GeO8Zr3 (space group I-42m) | HSE06 | calculated minimum direct band gap 5.925 eV
S5SeTi3 (space group Cm) | rVV10 | ΔHf -1.38 eV/atom
AlGa3Te4 (space group Pm-3m) | HISS (remark: doubtful) | mixing energy relative to GaTe and AlTe in the Fm-3m structure -13.19 meV atom⁻¹
Br2I4InRb2Sc (space group P-1) | r2SCAN | static dielectric constant ε0 13.3
Al3PdSi2Y3 (space group P-62m) | r2SCAN | intrinsic resistivity at 300 K 49.9 micro-ohm cm
CdPb3SSe2Te (space group Cm), cell parameters taken from CdHg3Se2STe | LAK | calculated minimum direct band gap 1.371 eV
Na2InPS4 (space group I-42m) | PET-OMat-S (machine-learned potential) | ΔHf -0.68 eV/atom
Cd3Mg3Se5Te (space group P3m1), ε = -2.4% along [0001], all other strain components zero | r2SCAN | calculated energy gap 1.12 eV
GaRh (space group Pm-3m), cell parameters taken from CoGa | r2SCAN | avg. NN distance rNN 2.463 Å | Rh-site bond length averaged over the 8 nearest neighbours 2.463 Å
F6GaLiNa2 (space group Fm-3m) | PBEsol | calculated energy gap 5.92 eV
Ba2CuZn (space group R3m) | PBEsol | intrinsic resistivity at 300 K 35.0 micro-ohm cm
AlF6Sr (space group Fm-3m) | PBEsol | average volume per atom 18.5 A^3/atom
CSiZr3 (space group Pm-3m) | r2SCAN | density of states within about 0.2 eV of the Fermi energy 0.766 states/eV per atom
PbPd6Sn (space group Fm-3m) | WC (remark: doubtful: it includes the strain energy of another functional's geometry) | mixing energy relative to Pd3Pb and Pd3Sn in the Pm-3m structure 4.502 meV atom⁻¹
Au2BiIn (space group Pm), at 8 GPa | LDA | density of states within about 0.2 eV of the Fermi energy 0.370 states/eV per atom | mean carrier speed at the Fermi energy 9.772 10⁵ m/s
Hg3MgTe4 (space group Amm2) | HSE06 | calculated minimum direct band gap 0.522 eV